formula	space group	system	functional	theoretical VBM–CBM gap [eV]
HfMoSe5	Pm, No. 6	at 2.5 GPa	GGA-PBE	0.00